DFT results

compound; case; functional; remark; result
low-cristobalite SiO₂(101) covered with OCH₃ at an areal density of 4.9 nm⁻²; "surface Si atom (bonded to 4 O; 2.3 Å below the surface's top heavy atom; one of 4 alike)"; HSE06 ΔSCF on r2SCAN+rVV10 geometries; its lab check passed, but had no case like this; "Si 2p3/2 BE (vs. E_vac, one-point calibration to experiment) 107.45 eV; E_B(Si 2p3/2) − E_B(substrate Si 2p3/2) -0.17 eV"
Si(100)-(2×1):F with F–Si–Si–F dimers; "surface Si atom (bonded to 3 Si, and to C of the adsorbate; 1.5 Å below the adsorbate-free surface's top heavy atom) beside reacted InMe3 (split into C2H6FIn (with F from the slab, with no bond to the surface) and CH3 (on Si)), adsorbed at an areal density of 0.85/nm²"; r2SCAN ΔSCF on r2SCAN+rVV10 geometries; "its lab check passed, but had no case like this; other products may be lower"; "Si 2p3/2 binding energy (referenced to the vacuum level of the adsorbate-free surface, calibrated to one measured line) 105.72 eV; E_B(Si 2p3/2) − E_B(substrate Si 2p3/2) 0.18 eV; Si 2p3/2 BE shift from the substrate line (initial-state part only) -0.09 eV; relaxation contribution to the Si 2p3/2 chemical shift with respect to the substrate peak 0.27 eV"